DFT results

We ran r2SCAN+U on Na2Ni2(SO4)3 [C2/c] and found that its largest altermagnetic splitting between spin-up and spin-down bands is 0.12 eV, its average altermagnetic spin splitting is 0.016 eV and its energy by which the lowest altermagnetic ordering is favored over its best non-AM competitor is 0.0 meV per magnetic atom.
We ran r2SCAN+U on monoclinic NiFeHTeO$_{6}$ [P2$_{1}$] and found that its largest altermagnetic splitting between spin-up and spin-down bands is 0.21 eV, its average altermagnetic spin splitting is 0.037 eV and its energy by which the lowest altermagnetic ordering is favored over its best non-AM competitor is 5.2 meV per magnetic atom.
We ran r2SCAN+U on tetragonal FeMo$_{2}$O$_{4}$ [I4$_{1}$/amd] and found that its largest altermagnetic splitting between spin-up and spin-down bands is 0.39 eV, its average altermagnetic spin splitting is 0.038 eV and its energy by which the lowest altermagnetic ordering is favored over its best non-AM competitor is 1.7 meV per magnetic atom.
We ran r2SCAN+U on monoclinic Mn$_{2}$VO$_{5}$ [C2/c] and found that its largest altermagnetic splitting between spin-up and spin-down bands is 0.27 eV, its average altermagnetic spin splitting is 0.081 eV and its energy by which the lowest altermagnetic ordering is favored over its best non-AM competitor is 3.3 meV per magnetic atom.